We ran DFT (PBEsol) on AlGaIn2O6 in No. 146 and found that its bulk modulus K is 179 GPa.

We ran MACE-MPA-0 (machine-learned potential) on Ag2Cd3Ni2Sn3 in No. 6 and found that its bulk modulus K is 65 GPa.

When Ge4S5Se3 in Cm is calculated with SevenNet-l3i5 (machine-learned potential), the bulk modulus K is 40 GPa.

We ran PET-MAD-S 1.6+D3(BJ) (machine-learned potential) on KRb5F6 in C2/m and found that its bulk modulus K is 34 GPa.

When BrClCs2 in No. 166 is calculated with PET-OMAD-S (machine-learned potential), the bulk modulus K is 12 GPa.

When Ni2PtRuSi4Zr2 in No. 21 is calculated with DFT (PBE), the bulk modulus K is 179 GPa.

When FeLaPtSi2 in No. 119 is calculated with MACE-MPA-0 (machine-learned potential), the bulk modulus K is 112 GPa.

We ran DFT (PBEsol) on Mo2P4TaW in No. 38 and found that its bulk modulus K is 236 GPa.

We ran DFT (PBEsol) on AlGaLa2Ni8 in No. 187 and found that its bulk modulus K is 141 GPa.

When CoRu2Ni2Si10 in Imm2 is calculated with MACE-MPA-0 (machine-learned potential), the bulk modulus K is 169 GPa.

We ran GFN1-xTB (tight binding) on AlGaP2 in No. 160 and found that its bulk modulus K is 68 GPa.

When Ba4HfSnPb2O12 in I4/mmm is calculated with MACE-MPA-0+D3(BJ) (machine-learned potential), the bulk modulus K is 127 GPa.